HSEsol gives Ga5AlN2P4 (P3m1) (-0.8% biaxial strain in the (11-20) plane) a calculated band gap of 0.20 eV.

r²SCAN gives Ti3Os (Immm) a calculated band gap of 0.00 eV.

DD-RSH-CAM predicts that monoclinic As4CsMg3RbSi (P2) has a calculated band gap of 2.06 eV.

PBE0 gives rhombohedral Ag2CaCl6Sn (R3) (on the lattice of Ag2PbSnCl6) a calculated band gap of 5.12 eV.